DFT results

HSE06-D3(BJ)//r²SCAN+rVV10 gives the etch step (*O)SiF3 + CH3F(g) → *OCH3 + SiF4(g) (CH3F breaking the last Si-O back bond; once the site has reacted with 1 HF) on F/SiO2(0001) (α-quartz, F coverage 9.7 nm⁻²) (1.44 nm² cell) (remark: one edge is a state of the slab's back; other bonds change too) a calculated gap of the thin slab with its surface states (after the step, with any gaseous product gone) of 7.27 eV, a highest occupied level of the slab (after the step, with any gaseous product gone, relative to vacuum) of -9.46 eV and a lowest unoccupied level of the slab (after the step, with any gaseous product gone, relative to vacuum) of -2.19 eV.
HSE06-D3(BJ)//r²SCAN+rVV10 gives the etch step (*Ge)2(*SiH)Ge• + COF2(g) → (*Ge)2(*SiH)GeF + COF(g) (the dangling bond taking F from COF2) on H-covered Si0.5Ge0.5(100) surface (2×1, 1 H on each dimer atom) (1.22 nm² cell) (remark: its k-points omit Γ, so the gap may be too wide; one random arrangement of the alloy) a calculated gap of the thin slab with its surface states (before the step) of 1.23 eV, a highest occupied level of the slab (before the step, relative to vacuum) of -5.16 eV, a lowest unoccupied level of the slab (before the step, relative to vacuum) of -3.93 eV, a calculated gap of the thin slab with its surface states (at the transition state) of 1.05 eV, a calculated gap of the thin slab with its surface states (after the step, with any gaseous product gone) of 2.04 eV and a highest occupied level of the slab (after the step, with any gaseous product gone, relative to vacuum) of -5.60 eV.
r²SCAN+rVV10 predicts that the etch step (*Si)3SiBr + HF(g) → (*Si)2SiBrF + *SiH (HF breaking the Si-Si back bond) on Br-Si(111) surface with each top Si atom singly terminated (1.15 nm² cell) (remark: its k-points omit Γ, so the gap may be too wide; other bonds change too; the product probably lies well above its usual form) has a calculated gap of the thin slab with its surface states (with the products adsorbed) of 1.45 eV.